Computed values

When lutetium ruthenium hydride (LuRuH) (P4/mmm) is calculated with GGA-PBEsol, the ω_log is 20.3 meV and the electron–phonon coupling constant times mean square phonon energy is 586 meV². When TlCu4Se3 (P4/mmm) is calculated with GGA-PBEsol, the ω_log is 8.4 meV and the electron–phonon coupling constant times mean square phonon energy is 41 meV².